Calculated properties

compound; case; method; remark; shortest distance from the molecule's H to the surface's O [Å]; net Bader charge of the adsorbed molecule [e]
SiOCH, modeled as methylated amorphous SiO2 with 2.8 Si-CH3 and 1.4 OH per nm²; "H2 adsorbed on a full inhibitor layer of acetic acid (bound by AcOH + OH* → C2H3O2* + H2O; 0.7 per nm²), A = 1.45 nm² per cell"; r2SCAN+rVV10; "one patch of a glass that a learned potential made; the slab may have a lower form"; 2.69; 0.00